Computed values

Al6PtIrRh4 in P4/mmm / DFT (r2SCAN) / calculated band gap: 0.0 eV
AlCo3Sc2 in P6_3/mmc / hybrid DFT (HSE06) / calculated band gap: 0.0 eV
SnCdTe2 in P4/mmm / hybrid DFT (HSE06) / calculated band gap: 0.0 eV
Ni2TiSi6 in P-3m1, -3% (0001) biaxial strain, out-of-plane dimension fixed / r2SCAN+rVV10 / calculated band gap: 0.0 eV
pseudobrookite-type magnesium dititanate / hybrid DFT (HSE06) / calculated band gap: 4.4 eV; vs lab value: band gap = 3.4 eV (pseudobrookite)
DyHO2 in P2_1/m / N12 / calculated band gap: 0.0 eV
SnGeSi6 in I-4, +2.4% (100) biaxial strain, out-of-plane dimension fixed / DFT (PBEsol) / calculated band gap: 0.3 eV
Sn5Ge3O8 in P4mm, -0.75% biaxial strain parallel to (001) / HSE06@PBE / calculated band gap: 0.6 eV